Calculated properties

| Formula | Case | Theory | Remark | Result |
|---|---|---|---|---|
| a bilayer of WSSe (S-W-Se from the bottom) with its upper layer shifted 5/6 of the cell's long diagonal from AbA AcA stacking | sites lettered from the bottom, anions in capitals, AbA BaB is at 1/3 | r2SCAN+rVV10 | not checked against measurements | total energy relative to the AbA BaB configuration 48.23 meV per unit cell; perpendicular distance between facing atomic planes of neighbouring layers 3.557 Å; Δφ (electrostatic potential in vacuum, above minus below) 1378.8 mV |
| H-WSTe/WSe2 van der Waals bilayer with AbA CbC stacking (Janus monolayer on top, ordered S-W-Te upward) | bottom-up stacking notation, uppercase anions, strained into a commensurate 1×1 cell | RPA@PBEsol on r2SCAN+rVV10 geometries | not checked against measurements; sensitive to the layer spacing, which this method didn't relax | total energy relative to the AbA BaB configuration 12.41 meV per unit cell |
| bilayer of H-MoSTe (Te-Mo-S from the bottom) on MoSe2 with its upper layer shifted 1/6 of the cell's long diagonal from AbA AcA stacking | sites lettered from the bottom, anions in capitals, strained to a common lattice, AbA BaB is at 1/3 | r2SCAN+rVV10 | not checked against measurements | total energy relative to the AbA BaB configuration 48.89 meV per unit cell; perpendicular distance between facing atomic planes of neighbouring layers 3.776 Å; Δφ (electrostatic potential in vacuum, above minus below) -1422.6 mV |
| H-stacked MoSe2-on-WSe2 bilayer in metal-over-metal (AbA CbC) registry | bottom-up stacking notation, uppercase anions, strained into a commensurate 1×1 cell | RPA@PBEsol on r2SCAN+rVV10 geometries | not checked against measurements; sensitive to the layer spacing, which this method didn't relax | total energy relative to the AbA BaB configuration 21.65 meV per unit cell |
| bilayer of MoSSe (S-Mo-Se from the bottom) on WSe2 in AbA AcA stacking | bottom-up stacking notation, uppercase anions, strained into a commensurate 1×1 cell | DFT-LDA | not checked against measurements | total energy relative to the AbA BaB configuration 73.78 meV per unit cell; perpendicular distance between facing atomic planes of neighbouring layers 3.659 Å; Δφ (electrostatic potential in vacuum, above minus below) 626.9 mV |
| a bilayer of H-WSTe (S-W-Te from the bottom) on MoSe2 in AbA AcA stacking | sites lettered from the bottom, anions in capitals, strained to a common lattice | r2SCAN+rVV10 | not checked against measurements | total energy relative to the AbA BaB configuration 73.32 meV per unit cell; perpendicular distance between facing atomic planes of neighbouring layers 3.742 Å; Δφ (electrostatic potential in vacuum, above minus below) 1433.8 mV |
| bilayer of WSSe (S-W-Se from the bottom) on WSe2 in AbA AcA stacking | bottom-up stacking notation, uppercase anions, strained into a commensurate 1×1 cell | r2SCAN+rVV10 | not checked against measurements | total energy relative to the AbA BaB configuration 71.40 meV per unit cell; perpendicular distance between facing atomic planes of neighbouring layers 3.769 Å; Δφ (electrostatic potential in vacuum, above minus below) 670.4 mV |